gaseous Pt(NH2)2Cl2(CO) by ωB97X-D3(BJ) => dipole moment 1.24 D
gaseous Nb(NtBu)(OH)2, name: (tert-butylimido)dihydroxoniobium by ωB97M-V without VV10//ωB97X-D3(BJ) => dipole moment 1.04 D